DFT results

- TiB2 (#191), gold diffusing interstitially: DFT (r2SCAN) (remark: not checked against measurements; may not be converged with the cell's size) solution energy at the highest saddle (against bulk Au) 14.31 eV
- GaN in the NaCl (B1) structure containing 8.33% zinc and 8.33% germanium on the metal sites, zero external stress, random alloy modelled by one Ga40Zn4Ge4N48 SQS: r²SCAN+rVV10 mean Bader charge of Ga 1.76 e, mean Bader charge of Ge 2.13 e, mean Bader charge of Zn 1.23 e, mean Bader charge of N -1.75 e
- α-Al2O3 (R-3c), W on Al's site, net spin 1 μB at charge +2 and 2 μB at charge +1: DFT (r2SCAN) (remark: a lower state was found; such values missed their lab check) relaxation energy (charge +2, from the geometry of charge +1) 1.13 eV, Huang Rhys factor (charge +2, from the geometry of charge +1) 14, effective phonon energy (charge +2, along the +2/+1 configuration coordinate) 71 meV, relaxation energy (charge +1, from the geometry of charge +2) 1.17 eV, Huang Rhys factor (charge +1, from the geometry of charge +2) 15, effective phonon energy (charge +1, along the +2/+1 configuration coordinate) 68 meV
- bare diamond(100), with symmetric dimers (2×1), Mo atom (bonded to 2 O and 2 Cl, and to 2 C of the surface) of intact adsorbed MoO2Cl2, surface concentration Γ = 0.99 nm⁻²: HSE06 ΔSCF on r²SCAN+rVV10 geometries (remark: not checked against measurements; partly dissociated, with a bond stretched by over 18%; less sure, as electrons probably drifted into a level that the hole pulls down; less sure for a transition metal in a compound) core-level Mo 3d5/2 binding-energy shift (relative to Mo bonded to 2 O and 2 Cl in gaseous MoO2Cl2) -3.33 eV
- Ga2O3 in the amorphous state, Ga atom (bonded to 6 O at 1.92 to 2.15 Å), non-defective cell, melt-quench realization 7: DFT (r2SCAN) (remark: such values missed their lab check; a learned potential made the glass) quadrupole coupling C_Q of ⁷¹Ga 18.4 MHz, field-gradient asymmetry η 0.60
- EtOH adsorbed on Si(111), with one OH on each top Si atom, coverage 0.87 per nm², intact: r²SCAN+rVV10 (remark: an idealized termination) deformation energy of the surface 0.28 eV, deformation energy of the adsorbate 0.03 eV, interaction energy of the deformed adsorbate and surface -1.17 eV, nonlocal dispersion term of the adsorption energy -0.18 eV
- cubic Y2O3 (#206), substitutional zirconium on the yttrium site paired with substitutional fluorine on the oxygen site (Zr_Y–F_O), charge -1, spin 1/2, on the Y site with 6 O at a mean 2.28 Å, about C1 symmetry, nucleus: F with 3 Y at 2.27 to 2.38 Å, part of the defect, 2.31 Å from the atom with the most spin: r²SCAN on HSE06 geometries net spin on the atom (in its Voronoi cell) 0.004 electrons
- amorphous In-Ga mixed oxide with a molar In-to-Ga ratio of 1:1, Ga atom (bonded to 4 O and 1 H; to 4 O without the defect; 1.71 Å from the defect) at an O vacancy holding one H (charge +1; as H on metal; the missing O was bonded to 3 Ga; nearest metals Ga at 1.7 Å, Ga at 2.0 Å, Ga at 2.3 Å, Ga at 3.3 Å and In at 3.5 Å): DFT (r2SCAN) (remark: not checked against measurements; a learned potential made the glass; without the cell's charged background, about 0.2 eV higher per unit of positive charge; with the core hole its sign may differ) initial-state Ga 1s binding-energy shift (relative to its element's mean in the defect-free film) 0.32 eV, initial-state Ga 1s binding-energy shift (relative to the same atom without the defect) 0.41 eV
- adsorbed HCOO on the (100) surface of iridium, periodic surface cell of 1.19 square nanometres: rev-vdW-DF2 work function (8.4 per nm²) 6.21 eV, mean Bader charge per adsorbate (8.4 per nm²) -0.45 e, work function (10.1 per nm²) 6.33 eV, mean Bader charge per adsorbate (10.1 per nm²) -0.46 e
- F-43m AlSb containing 2.7×10²⁰ cm⁻³ of S_Sb defects (1.56% of Sb sites), periodically arranged neutral impurities, cell dimensions from r2SCAN+rVV10 for the undoped crystal, no spin-orbit interaction: TASK on r²SCAN geometries (remark: not checked against measurements; its carriers are neither clearly free nor bound) energy of the conduction valley at L relative to the band edge (undoped host) 0.373 eV, energy of the conduction valley at Γ relative to the band edge (undoped host) 0.956 eV
- zinc-blende GaP (F-43m), S on P's site next to S on P's site, charge +1, spin 1/2, about C2v symmetry, nucleus: P with 4 Ga at 2.36 Å, 5.97 Å from the atom with the most spin, mean of 4 alike: hybrid DFT (HSE06) (remark: this charge is never the stable one; the isotropic part lacks core polarization) principal ³¹P hyperfine value (smallest in size) 36.2 MHz, principal ³¹P hyperfine value (middle in size) 37.1 MHz, principal ³¹P hyperfine value (largest in size) 43.5 MHz
- fluorine-terminated m-HfO2(001) with a bridging F density of 7.6 nm⁻², Mo atom (in F5Mo; bonded to 5 F, and to O of the surface) of reacted MoF6 (split into F5Mo (on Hf and O) and F (on Hf)), surface concentration Γ = 0.95 nm⁻²: r²SCAN ΔSCF on r²SCAN+rVV10 geometries (remark: not checked against measurements; one of several forms of this termination; the surface is metastable, as it has a lower form; other products may be lower; less sure for a transition metal in a compound) initial-state part of the Mo 3d5/2 shift (relative to Mo bonded to 6 F in gaseous MoF6) -0.51 eV